Formula	Case	Method	Distance from the P atom to its nearest neighbour, F (charge +6) [Å]	Displacement of the P atom from the lattice site (charge +6) [Å]	Distance from the P atom to its nearest neighbour, F (charge +4) [Å]	Displacement of the P atom from the lattice site (charge +4) [Å]	Distance from the P atom to its nearest neighbour, F (charge +2) [Å]	Displacement of the P atom from the lattice site (charge +2) [Å]
fluorite CaF2	substitutional phosphorus on the fluorine site	DFT-HSE06	1.60	0.00	1.65	1.94	1.72	0.24